Relaxed structures from a DFT study of OH adsorbed on bare TiC(100)

They can include metastable forms and reference structures, such as a clean host or a free molecule. Learned potentials proposed many of the starting structures, and made any amorphous part.

A slab (C52HOTi52), relaxed in r2SCAN+rVV10 with the first 52 atoms held:
106
Lattice="11.0156 0 0 0 11.0156 0 0 0 24" pbc="T T F"
C 0 0 5
Ti 2.118 0.424 5
C 4.237 0.847 5
Ti 6.355 1.271 5
C 8.473 1.695 5
Ti 10.592 2.118 5
C 1.695 2.542 5
Ti 3.813 2.966 5
C 5.931 3.389 5
Ti 8.05 3.813 5
C 10.168 4.237 5
Ti 1.271 4.66 5
C 3.389 5.084 5
Ti 5.508 5.508 5
C 7.626 5.931 5
Ti 9.745 6.355 5
C 0.847 6.779 5
Ti 2.966 7.203 5
C 5.084 7.626 5
Ti 7.203 8.05 5
C 9.321 8.473 5
Ti 0.424 8.897 5
C 2.542 9.321 5
Ti 4.66 9.745 5
C 6.779 10.168 5
Ti 8.897 10.592 5
Ti 0 0 7.16
C 2.118 0.424 7.16
Ti 4.237 0.847 7.16
C 6.355 1.271 7.16
Ti 8.473 1.695 7.16
C 10.592 2.118 7.16
Ti 1.695 2.542 7.16
C 3.813 2.966 7.16
Ti 5.931 3.389 7.16
C 8.05 3.813 7.16
Ti 10.168 4.237 7.16
C 1.271 4.66 7.16
Ti 3.389 5.084 7.16
C 5.508 5.508 7.16
Ti 7.626 5.931 7.16
C 9.745 6.355 7.16
Ti 0.847 6.779 7.16
C 2.966 7.203 7.16
Ti 5.084 7.626 7.16
C 7.203 8.05 7.16
Ti 9.321 8.473 7.16
C 0.424 8.897 7.16
Ti 2.542 9.321 7.16
C 4.66 9.745 7.16
Ti 6.779 10.168 7.16
C 8.897 10.592 7.16
Ti 2.093 0.419 9.318
C 4.24 0.848 9.314
Ti 6.354 1.269 9.295
C 8.48 1.691 9.327
Ti 10.597 2.094 9.317
C 1.69 2.536 9.327
Ti 3.812 2.964 9.293
C 5.931 3.389 9.318
Ti 8.052 3.812 9.294
C 10.168 4.239 9.317
Ti 1.269 4.661 9.296
C 3.389 5.085 9.318
Ti 5.508 5.508 9.294
C 7.627 5.931 9.318
Ti 9.747 6.354 9.295
C 0.848 6.777 9.316
Ti 2.963 7.204 9.293
C 5.085 7.627 9.318
Ti 7.203 8.052 9.293
C 9.325 8.48 9.327
Ti 0.418 8.925 9.319
C 2.535 9.325 9.327
Ti 4.662 9.747 9.294
C 6.775 10.167 9.314
Ti 8.923 10.598 9.318
C 0 11.014 9.291
Ti 4.23 0.846 11.395
Ti 8.466 1.698 11.405
Ti 1.7 2.548 11.405
Ti 5.93 3.389 11.397
Ti 10.169 4.231 11.397
Ti 3.389 5.085 11.397
Ti 7.626 5.93 11.396
Ti 0.846 6.785 11.395
Ti 5.085 7.627 11.396
Ti 9.314 8.468 11.401
Ti 2.551 9.318 11.401
Ti 6.785 10.17 11.395
C 2.159 0.431 11.495
C 6.356 1.275 11.498
C 10.587 2.147 11.502
C 3.816 2.969 11.497
C 8.047 3.814 11.498
C 1.275 4.659 11.499
C 5.508 5.507 11.498
C 9.741 6.354 11.499
C 2.969 7.2 11.498
C 7.2 8.045 11.497
C 0.429 8.864 11.51
C 4.659 9.739 11.497
C 8.856 10.584 11.495
Ti -0.001 0.003 11.743
O 0.002 11 13.589
H 0.16 10.241 14.153

A slab (C52HOTi52), relaxed in r2SCAN+rVV10 with the first 52 atoms held:
106
Lattice="11.0156 0 0 0 11.0156 0 0 0 24" pbc="T T F"
C 0 0 5
Ti 2.118 0.424 5
C 4.237 0.847 5
Ti 6.355 1.271 5
C 8.473 1.695 5
Ti 10.592 2.118 5
C 1.695 2.542 5
Ti 3.813 2.966 5
C 5.931 3.389 5
Ti 8.05 3.813 5
C 10.168 4.237 5
Ti 1.271 4.66 5
C 3.389 5.084 5
Ti 5.508 5.508 5
C 7.626 5.931 5
Ti 9.745 6.355 5
C 0.847 6.779 5
Ti 2.966 7.203 5
C 5.084 7.626 5
Ti 7.203 8.05 5
C 9.321 8.473 5
Ti 0.424 8.897 5
C 2.542 9.321 5
Ti 4.66 9.745 5
C 6.779 10.168 5
Ti 8.897 10.592 5
Ti 0 0 7.16
C 2.118 0.424 7.16
Ti 4.237 0.847 7.16
C 6.355 1.271 7.16
Ti 8.473 1.695 7.16
C 10.592 2.118 7.16
Ti 1.695 2.542 7.16
C 3.813 2.966 7.16
Ti 5.931 3.389 7.16
C 8.05 3.813 7.16
Ti 10.168 4.237 7.16
C 1.271 4.66 7.16
Ti 3.389 5.084 7.16
C 5.508 5.508 7.16
Ti 7.626 5.931 7.16
C 9.745 6.355 7.16
Ti 0.847 6.779 7.16
C 2.966 7.203 7.16
Ti 5.084 7.626 7.16
C 7.203 8.05 7.16
Ti 9.321 8.473 7.16
C 0.424 8.897 7.16
Ti 2.542 9.321 7.16
C 4.66 9.745 7.16
Ti 6.779 10.168 7.16
C 8.897 10.592 7.16
C 0.003 0 9.335
Ti 2.123 0.425 9.292
C 4.236 0.849 9.317
Ti 6.346 1.28 9.285
C 8.472 1.698 9.324
Ti 10.596 2.118 9.294
C 1.696 2.541 9.321
Ti 3.813 2.969 9.292
C 5.932 3.391 9.316
Ti 8.048 3.82 9.287
C 10.171 4.235 9.32
Ti 1.274 4.651 9.284
C 3.393 5.08 9.316
Ti 5.507 5.507 9.289
C 7.63 5.931 9.32
Ti 9.747 6.349 9.295
C 0.85 6.779 9.33
Ti 2.969 7.199 9.296
C 5.091 7.622 9.318
Ti 7.205 8.045 9.295
C 9.324 8.47 9.335
Ti 0.408 8.907 9.307
C 2.542 9.318 9.331
Ti 4.662 9.744 9.28
C 6.776 10.168 9.325
Ti 8.902 10.59 9.329
Ti 0.044 0.036 11.432
Ti 4.239 0.858 11.394
Ti 8.452 1.746 11.375
Ti 1.704 2.543 11.395
Ti 5.926 3.393 11.394
Ti 10.172 4.226 11.398
Ti 3.403 5.074 11.396
Ti 7.625 5.923 11.395
Ti 0.877 6.702 11.386
Ti 5.097 7.611 11.395
Ti 9.306 8.418 11.435
Ti 2.616 9.32 11.386
Ti 6.731 10.172 11.374
C 2.124 0.424 11.506
C 6.336 1.284 11.499
C 10.605 2.12 11.505
C 3.814 2.967 11.496
C 8.046 3.819 11.493
C 1.278 4.653 11.511
C 5.51 5.506 11.504
C 9.75 6.345 11.502
C 2.986 7.189 11.489
C 7.209 8.039 11.501
C 4.661 9.746 11.5
C 8.829 10.64 11.483
C 0.486 8.856 11.642
H 8.771 10.655 12.599
O 10.755 9.351 12.663

A slab (C52HOTi52), relaxed in rev-vdW-DF2 with the first 52 atoms held:
106
Lattice="11.0101 0 0 0 11.0101 0 0 0 23.988" pbc="T T F"
C 0 0 4.997
Ti 2.117 0.424 4.997
C 4.235 0.847 4.997
Ti 6.352 1.27 4.997
C 8.469 1.694 4.997
Ti 10.587 2.117 4.997
C 1.694 2.541 4.997
Ti 3.811 2.965 4.997
C 5.928 3.387 4.997
Ti 8.046 3.811 4.997
C 10.163 4.235 4.997
Ti 1.27 4.658 4.997
C 3.387 5.082 4.997
Ti 5.505 5.505 4.997
C 7.622 5.928 4.997
Ti 9.74 6.352 4.997
C 0.847 6.776 4.997
Ti 2.965 7.199 4.997
C 5.082 7.622 4.997
Ti 7.199 8.046 4.997
C 9.316 8.469 4.997
Ti 0.424 8.893 4.997
C 2.541 9.316 4.997
Ti 4.658 9.74 4.997
C 6.776 10.163 4.997
Ti 8.893 10.587 4.997
Ti 0 0 7.156
C 2.117 0.424 7.156
Ti 4.235 0.847 7.156
C 6.352 1.27 7.156
Ti 8.469 1.694 7.156
C 10.587 2.117 7.156
Ti 1.694 2.541 7.156
C 3.811 2.965 7.156
Ti 5.928 3.387 7.156
C 8.046 3.811 7.156
Ti 10.163 4.235 7.156
C 1.27 4.658 7.156
Ti 3.387 5.082 7.156
C 5.505 5.505 7.156
Ti 7.622 5.928 7.156
C 9.74 6.352 7.156
Ti 0.847 6.776 7.156
C 2.965 7.199 7.156
Ti 5.082 7.622 7.156
C 7.199 8.046 7.156
Ti 9.316 8.469 7.156
C 0.424 8.893 7.156
Ti 2.541 9.316 7.156
C 4.658 9.74 7.156
Ti 6.776 10.163 7.156
C 8.893 10.587 7.156
C 0 0.001 9.309
Ti 2.115 0.424 9.287
C 4.234 0.848 9.311
Ti 6.352 1.27 9.287
C 8.47 1.693 9.311
Ti 10.588 2.116 9.288
C 1.694 2.539 9.309
Ti 3.809 2.965 9.287
C 5.929 3.388 9.311
Ti 8.046 3.813 9.286
C 10.167 4.24 9.319
Ti 1.266 4.681 9.309
C 3.381 5.085 9.319
Ti 5.506 5.506 9.287
C 7.62 5.928 9.307
Ti 9.764 6.356 9.31
C 0.847 6.777 9.292
Ti 2.94 7.193 9.31
C 5.084 7.623 9.307
Ti 7.197 8.044 9.287
C 9.322 8.465 9.319
Ti 0.429 8.867 9.311
C 2.537 9.31 9.319
Ti 4.658 9.738 9.285
C 6.775 10.163 9.311
Ti 8.895 10.586 9.286
Ti 4.234 0.848 11.388
Ti 8.47 1.693 11.388
Ti 1.693 2.546 11.388
Ti 5.929 3.388 11.388
Ti 10.158 4.229 11.395
Ti 3.394 5.078 11.395
Ti 7.628 5.929 11.386
Ti 5.076 7.621 11.386
Ti 9.308 8.472 11.392
Ti 2.548 9.322 11.392
Ti 6.774 10.163 11.388
Ti 0.001 11.005 11.386
C 2.121 0.424 11.499
C 6.352 1.271 11.499
C 10.583 2.119 11.499
C 3.814 2.963 11.498
C 8.043 3.807 11.497
C 1.275 4.63 11.502
C 5.504 5.501 11.498
C 9.699 6.344 11.495
C 3.005 7.207 11.495
C 7.2 8.05 11.498
C 0.417 8.927 11.508
C 4.66 9.744 11.498
C 8.889 10.589 11.499
Ti 0.847 6.773 11.732
O 0.844 6.8 13.587
H 0.706 7.555 14.178

A slab (C52HOTi52), relaxed in vdW-DF2 with the first 52 atoms held:
106
Lattice="11.2415 0 0 0 11.2415 0 0 0 24.492" pbc="T T F"
C 0 0 5.103
Ti 2.161 0.433 5.103
C 4.324 0.864 5.103
Ti 6.485 1.297 5.103
C 8.647 1.73 5.103
Ti 10.809 2.161 5.103
C 1.73 2.594 5.103
Ti 3.891 3.027 5.103
C 6.053 3.459 5.103
Ti 8.215 3.891 5.103
C 10.376 4.324 5.103
Ti 1.297 4.755 5.103
C 3.459 5.188 5.103
Ti 5.621 5.621 5.103
C 7.782 6.053 5.103
Ti 9.945 6.485 5.103
C 0.864 6.918 5.103
Ti 3.027 7.351 5.103
C 5.188 7.782 5.103
Ti 7.351 8.215 5.103
C 9.512 8.647 5.103
Ti 0.433 9.079 5.103
C 2.594 9.512 5.103
Ti 4.755 9.945 5.103
C 6.918 10.376 5.103
Ti 9.079 10.809 5.103
Ti 0 0 7.307
C 2.161 0.433 7.307
Ti 4.324 0.864 7.307
C 6.485 1.297 7.307
Ti 8.647 1.73 7.307
C 10.809 2.161 7.307
Ti 1.73 2.594 7.307
C 3.891 3.027 7.307
Ti 6.053 3.459 7.307
C 8.215 3.891 7.307
Ti 10.376 4.324 7.307
C 1.297 4.755 7.307
Ti 3.459 5.188 7.307
C 5.621 5.621 7.307
Ti 7.782 6.053 7.307
C 9.945 6.485 7.307
Ti 0.864 6.918 7.307
C 3.027 7.351 7.307
Ti 5.188 7.782 7.307
C 7.351 8.215 7.307
Ti 9.512 8.647 7.307
C 0.433 9.079 7.307
Ti 2.594 9.512 7.307
C 4.755 9.945 7.307
Ti 6.918 10.376 7.307
C 9.079 10.809 7.307
C 0 0.002 9.508
Ti 2.158 0.433 9.481
C 4.323 0.865 9.509
Ti 6.485 1.297 9.48
C 8.648 1.729 9.509
Ti 10.812 2.161 9.481
C 1.73 2.592 9.508
Ti 3.888 3.027 9.48
C 6.053 3.459 9.509
Ti 8.215 3.894 9.479
C 10.382 4.332 9.52
Ti 1.29 4.786 9.506
C 3.45 5.194 9.519
Ti 5.622 5.624 9.481
C 7.779 6.052 9.506
Ti 9.976 6.492 9.508
C 0.864 6.919 9.472
Ti 2.995 7.343 9.507
C 5.192 7.783 9.506
Ti 7.348 8.212 9.48
C 9.521 8.642 9.52
Ti 0.44 9.045 9.508
C 2.589 9.504 9.52
Ti 4.756 9.942 9.479
C 6.917 10.376 9.509
Ti 9.083 10.808 9.479
Ti 4.323 0.867 11.62
Ti 8.648 1.728 11.62
Ti 1.727 2.602 11.621
Ti 6.055 3.46 11.62
Ti 10.371 4.317 11.628
Ti 3.467 5.184 11.628
Ti 7.791 6.055 11.619
Ti 5.18 7.78 11.619
Ti 9.503 8.65 11.625
Ti 2.602 9.518 11.625
Ti 6.916 10.376 11.62
Ti 0.002 11.233 11.62
C 2.166 0.433 11.727
C 6.485 1.298 11.727
C 10.805 2.163 11.727
C 3.894 3.026 11.725
C 8.212 3.887 11.724
C 1.302 4.728 11.735
C 5.619 5.616 11.726
C 9.904 6.479 11.73
C 3.066 7.359 11.73
C 7.352 8.22 11.726
C 0.427 9.11 11.746
C 4.758 9.95 11.725
C 9.076 10.811 11.725
Ti 0.865 6.915 12.029
O 0.865 6.911 13.907
H 0.723 7.636 14.53

A slab (C52HOTi52), relaxed in RPBE with the first 52 atoms held:
106
Lattice="11.1137 0 0 0 11.1137 0 0 0 24.2136" pbc="T T F"
C 0 0 5.045
Ti 2.137 0.428 5.045
C 4.275 0.855 5.045
Ti 6.412 1.282 5.045
C 8.548 1.71 5.045
Ti 10.686 2.137 5.045
C 1.71 2.565 5.045
Ti 3.847 2.992 5.045
C 5.984 3.419 5.045
Ti 8.122 3.847 5.045
C 10.258 4.275 5.045
Ti 1.282 4.702 5.045
C 3.419 5.129 5.045
Ti 5.557 5.557 5.045
C 7.694 5.984 5.045
Ti 9.832 6.412 5.045
C 0.855 6.839 5.045
Ti 2.992 7.267 5.045
C 5.129 7.694 5.045
Ti 7.267 8.122 5.045
C 9.404 8.548 5.045
Ti 0.428 8.976 5.045
C 2.565 9.404 5.045
Ti 4.702 9.832 5.045
C 6.839 10.258 5.045
Ti 8.976 10.686 5.045
Ti 0 0 7.224
C 2.137 0.428 7.224
Ti 4.275 0.855 7.224
C 6.412 1.282 7.224
Ti 8.548 1.71 7.224
C 10.686 2.137 7.224
Ti 1.71 2.565 7.224
C 3.847 2.992 7.224
Ti 5.984 3.419 7.224
C 8.122 3.847 7.224
Ti 10.258 4.275 7.224
C 1.282 4.702 7.224
Ti 3.419 5.129 7.224
C 5.557 5.557 7.224
Ti 7.694 5.984 7.224
C 9.832 6.412 7.224
Ti 0.855 6.839 7.224
C 2.992 7.267 7.224
Ti 5.129 7.694 7.224
C 7.267 8.122 7.224
Ti 9.404 8.548 7.224
C 0.428 8.976 7.224
Ti 2.565 9.404 7.224
C 4.702 9.832 7.224
Ti 6.839 10.258 7.224
C 8.976 10.686 7.224
C 0 0.002 9.397
Ti 2.135 0.428 9.374
C 4.274 0.856 9.398
Ti 6.412 1.282 9.373
C 8.549 1.709 9.399
Ti 10.688 2.136 9.374
C 1.71 2.563 9.397
Ti 3.845 2.993 9.373
C 5.984 3.42 9.398
Ti 8.122 3.849 9.372
C 10.263 4.281 9.407
Ti 1.277 4.726 9.397
C 3.412 5.134 9.407
Ti 5.558 5.559 9.374
C 7.691 5.983 9.394
Ti 9.857 6.417 9.398
C 0.855 6.841 9.376
Ti 2.966 7.261 9.398
C 5.133 7.695 9.394
Ti 7.265 8.119 9.373
C 9.411 8.544 9.407
Ti 0.433 8.948 9.398
C 2.56 9.397 9.407
Ti 4.702 9.83 9.372
C 6.839 10.258 9.398
Ti 8.979 10.685 9.373
Ti 4.274 0.856 11.491
Ti 8.549 1.709 11.491
Ti 1.708 2.571 11.491
Ti 5.985 3.42 11.491
Ti 10.252 4.268 11.499
Ti 3.427 5.125 11.499
Ti 7.7 5.986 11.489
Ti 5.123 7.693 11.489
Ti 9.395 8.552 11.496
Ti 2.572 9.41 11.496
Ti 6.838 10.258 11.491
Ti 0.001 11.108 11.489
C 2.141 0.428 11.611
C 6.412 1.283 11.611
C 10.682 2.139 11.611
C 3.85 2.991 11.61
C 8.119 3.843 11.609
C 1.288 4.671 11.617
C 5.556 5.553 11.61
C 9.788 6.404 11.61
C 3.035 7.275 11.61
C 7.268 8.126 11.61
C 0.421 9.01 11.627
C 4.704 9.836 11.61
C 8.973 10.688 11.61
Ti 0.855 6.837 11.864
O 0.854 6.842 13.74
H 0.698 7.625 14.286

A slab (C52HOTi52), relaxed in rev-vdW-DF2 with the first 52 atoms held:
106
Lattice="11.0101 0 0 0 11.0101 0 0 0 23.988" pbc="T T F"
C 0 0 4.997
Ti 2.117 0.424 4.997
C 4.235 0.847 4.997
Ti 6.352 1.27 4.997
C 8.469 1.694 4.997
Ti 10.587 2.117 4.997
C 1.694 2.541 4.997
Ti 3.811 2.965 4.997
C 5.928 3.387 4.997
Ti 8.046 3.811 4.997
C 10.163 4.235 4.997
Ti 1.27 4.658 4.997
C 3.387 5.082 4.997
Ti 5.505 5.505 4.997
C 7.622 5.928 4.997
Ti 9.74 6.352 4.997
C 0.847 6.776 4.997
Ti 2.965 7.199 4.997
C 5.082 7.622 4.997
Ti 7.199 8.046 4.997
C 9.316 8.469 4.997
Ti 0.424 8.893 4.997
C 2.541 9.316 4.997
Ti 4.658 9.74 4.997
C 6.776 10.163 4.997
Ti 8.893 10.587 4.997
Ti 0 0 7.156
C 2.117 0.424 7.156
Ti 4.235 0.847 7.156
C 6.352 1.27 7.156
Ti 8.469 1.694 7.156
C 10.587 2.117 7.156
Ti 1.694 2.541 7.156
C 3.811 2.965 7.156
Ti 5.928 3.387 7.156
C 8.046 3.811 7.156
Ti 10.163 4.235 7.156
C 1.27 4.658 7.156
Ti 3.387 5.082 7.156
C 5.505 5.505 7.156
Ti 7.622 5.928 7.156
C 9.74 6.352 7.156
Ti 0.847 6.776 7.156
C 2.965 7.199 7.156
Ti 5.082 7.622 7.156
C 7.199 8.046 7.156
Ti 9.316 8.469 7.156
C 0.424 8.893 7.156
Ti 2.541 9.316 7.156
C 4.658 9.74 7.156
Ti 6.776 10.163 7.156
C 8.893 10.587 7.156
C 0.003 0 9.329
Ti 2.122 0.425 9.285
C 4.234 0.848 9.31
Ti 6.344 1.279 9.279
C 8.467 1.698 9.317
Ti 10.59 2.118 9.286
C 1.695 2.54 9.312
Ti 3.811 2.967 9.285
C 5.929 3.389 9.309
Ti 8.044 3.818 9.281
C 10.166 4.233 9.314
Ti 1.274 4.649 9.277
C 3.391 5.078 9.309
Ti 5.504 5.504 9.283
C 7.625 5.928 9.312
Ti 9.742 6.346 9.288
C 0.849 6.776 9.322
Ti 2.966 7.196 9.29
C 5.087 7.619 9.311
Ti 7.2 8.041 9.287
C 9.319 8.465 9.329
Ti 0.41 8.901 9.296
C 2.54 9.314 9.323
Ti 4.659 9.739 9.274
C 6.773 10.163 9.318
Ti 8.897 10.584 9.325
Ti 0.043 0.04 11.424
Ti 4.238 0.857 11.385
Ti 8.45 1.744 11.368
Ti 1.704 2.542 11.386
Ti 5.924 3.391 11.386
Ti 10.167 4.225 11.389
Ti 3.4 5.072 11.387
Ti 7.62 5.92 11.386
Ti 0.875 6.702 11.378
Ti 5.093 7.608 11.387
Ti 9.296 8.412 11.426
Ti 2.612 9.316 11.379
Ti 6.729 10.166 11.367
C 2.125 0.425 11.503
C 6.334 1.283 11.496
C 10.601 2.12 11.501
C 3.813 2.966 11.494
C 8.041 3.817 11.492
C 1.277 4.649 11.511
C 5.507 5.503 11.502
C 9.745 6.34 11.499
C 2.985 7.184 11.487
C 7.204 8.033 11.498
C 4.659 9.741 11.499
C 8.826 10.634 11.481
C 0.491 8.847 11.666
H 8.736 10.653 12.604
O 10.74 9.352 12.671

A slab (C52HOTi52), relaxed in vdW-DF2 with the first 52 atoms held:
106
Lattice="11.2415 0 0 0 11.2415 0 0 0 24.492" pbc="T T F"
C 0 0 5.103
Ti 2.161 0.433 5.103
C 4.324 0.864 5.103
Ti 6.485 1.297 5.103
C 8.647 1.73 5.103
Ti 10.809 2.161 5.103
C 1.73 2.594 5.103
Ti 3.891 3.027 5.103
C 6.053 3.459 5.103
Ti 8.215 3.891 5.103
C 10.376 4.324 5.103
Ti 1.297 4.755 5.103
C 3.459 5.188 5.103
Ti 5.621 5.621 5.103
C 7.782 6.053 5.103
Ti 9.945 6.485 5.103
C 0.864 6.918 5.103
Ti 3.027 7.351 5.103
C 5.188 7.782 5.103
Ti 7.351 8.215 5.103
C 9.512 8.647 5.103
Ti 0.433 9.079 5.103
C 2.594 9.512 5.103
Ti 4.755 9.945 5.103
C 6.918 10.376 5.103
Ti 9.079 10.809 5.103
Ti 0 0 7.307
C 2.161 0.433 7.307
Ti 4.324 0.864 7.307
C 6.485 1.297 7.307
Ti 8.647 1.73 7.307
C 10.809 2.161 7.307
Ti 1.73 2.594 7.307
C 3.891 3.027 7.307
Ti 6.053 3.459 7.307
C 8.215 3.891 7.307
Ti 10.376 4.324 7.307
C 1.297 4.755 7.307
Ti 3.459 5.188 7.307
C 5.621 5.621 7.307
Ti 7.782 6.053 7.307
C 9.945 6.485 7.307
Ti 0.864 6.918 7.307
C 3.027 7.351 7.307
Ti 5.188 7.782 7.307
C 7.351 8.215 7.307
Ti 9.512 8.647 7.307
C 0.433 9.079 7.307
Ti 2.594 9.512 7.307
C 4.755 9.945 7.307
Ti 6.918 10.376 7.307
C 9.079 10.809 7.307
Ti 2.165 0.434 9.478
C 4.322 0.866 9.507
Ti 6.474 1.307 9.469
C 8.645 1.735 9.516
Ti 10.814 2.164 9.477
C 1.731 2.596 9.509
Ti 3.891 3.031 9.474
C 6.052 3.461 9.504
Ti 8.213 3.899 9.469
C 10.38 4.322 9.511
Ti 1.301 4.748 9.465
C 3.463 5.184 9.504
Ti 5.619 5.619 9.471
C 7.785 6.05 9.509
Ti 9.948 6.481 9.481
C 0.867 6.92 9.522
Ti 3.028 7.348 9.483
C 5.196 7.779 9.507
Ti 7.351 8.208 9.478
C 9.518 8.643 9.534
Ti 0.418 9.088 9.469
C 2.592 9.509 9.523
Ti 4.756 9.943 9.462
C 6.911 10.376 9.518
Ti 9.087 10.804 9.535
C 0.004 11.238 9.534
Ti 4.325 0.88 11.616
Ti 8.619 1.791 11.596
Ti 1.744 2.605 11.617
Ti 6.045 3.462 11.615
Ti 10.381 4.314 11.621
Ti 3.476 5.179 11.616
Ti 7.776 6.036 11.616
Ti 0.899 6.835 11.614
Ti 5.202 7.761 11.617
Ti 2.677 9.51 11.615
Ti 6.856 10.382 11.596
Ti 0.058 0.068 11.667
C 2.168 0.439 11.733
C 6.461 1.314 11.724
C 10.826 2.164 11.735
C 3.892 3.03 11.722
C 8.209 3.896 11.721
C 1.303 4.751 11.743
C 5.622 5.619 11.732
C 9.946 6.472 11.731
C 3.053 7.333 11.709
C 7.358 8.198 11.731
Ti 9.473 8.565 11.669
C 4.754 9.947 11.732
C 9 10.863 11.722
C 0.526 9.018 11.964
H 8.968 10.874 12.833
O 10.968 9.548 12.919

A slab (C52HOTi52), relaxed in RPBE with the first 52 atoms held:
106
Lattice="11.1137 0 0 0 11.1137 0 0 0 24.2136" pbc="T T F"
C 0 0 5.045
Ti 2.137 0.428 5.045
C 4.275 0.855 5.045
Ti 6.412 1.282 5.045
C 8.548 1.71 5.045
Ti 10.686 2.137 5.045
C 1.71 2.565 5.045
Ti 3.847 2.992 5.045
C 5.984 3.419 5.045
Ti 8.122 3.847 5.045
C 10.258 4.275 5.045
Ti 1.282 4.702 5.045
C 3.419 5.129 5.045
Ti 5.557 5.557 5.045
C 7.694 5.984 5.045
Ti 9.832 6.412 5.045
C 0.855 6.839 5.045
Ti 2.992 7.267 5.045
C 5.129 7.694 5.045
Ti 7.267 8.122 5.045
C 9.404 8.548 5.045
Ti 0.428 8.976 5.045
C 2.565 9.404 5.045
Ti 4.702 9.832 5.045
C 6.839 10.258 5.045
Ti 8.976 10.686 5.045
Ti 0 0 7.224
C 2.137 0.428 7.224
Ti 4.275 0.855 7.224
C 6.412 1.282 7.224
Ti 8.548 1.71 7.224
C 10.686 2.137 7.224
Ti 1.71 2.565 7.224
C 3.847 2.992 7.224
Ti 5.984 3.419 7.224
C 8.122 3.847 7.224
Ti 10.258 4.275 7.224
C 1.282 4.702 7.224
Ti 3.419 5.129 7.224
C 5.557 5.557 7.224
Ti 7.694 5.984 7.224
C 9.832 6.412 7.224
Ti 0.855 6.839 7.224
C 2.992 7.267 7.224
Ti 5.129 7.694 7.224
C 7.267 8.122 7.224
Ti 9.404 8.548 7.224
C 0.428 8.976 7.224
Ti 2.565 9.404 7.224
C 4.702 9.832 7.224
Ti 6.839 10.258 7.224
C 8.976 10.686 7.224
C 0.004 -0.001 9.42
Ti 2.142 0.428 9.372
C 4.274 0.856 9.397
Ti 6.402 1.291 9.365
C 8.547 1.713 9.405
Ti 10.69 2.139 9.373
C 1.712 2.565 9.399
Ti 3.847 2.995 9.37
C 5.984 3.421 9.396
Ti 8.119 3.855 9.366
C 10.261 4.273 9.401
Ti 1.286 4.693 9.362
C 3.423 5.125 9.395
Ti 5.556 5.555 9.368
C 7.696 5.982 9.399
Ti 9.834 6.406 9.374
C 0.857 6.84 9.41
Ti 2.994 7.263 9.377
C 5.135 7.69 9.398
Ti 7.268 8.116 9.374
C 9.408 8.545 9.42
Ti 0.413 8.985 9.376
C 2.564 9.401 9.411
Ti 4.702 9.831 9.359
C 6.836 10.259 9.406
Ti 8.982 10.683 9.416
Ti 0.049 0.051 11.529
Ti 4.277 0.867 11.488
Ti 8.525 1.765 11.469
Ti 1.722 2.568 11.488
Ti 5.979 3.423 11.488
Ti 10.262 4.265 11.492
Ti 3.434 5.12 11.489
Ti 7.691 5.973 11.487
Ti 0.886 6.759 11.483
Ti 5.142 7.677 11.489
Ti 9.377 8.483 11.532
Ti 2.642 9.404 11.483
Ti 6.786 10.263 11.469
C 2.146 0.43 11.616
C 6.391 1.297 11.606
C 10.703 2.14 11.613
C 3.849 2.994 11.606
C 8.117 3.852 11.605
C 1.289 4.695 11.623
C 5.559 5.554 11.615
C 9.837 6.398 11.612
C 3.015 7.251 11.599
C 7.272 8.106 11.61
C 4.702 9.833 11.614
C 8.908 10.734 11.603
C 0.502 8.927 11.812
H 8.866 10.745 12.724
O 10.854 9.43 12.811
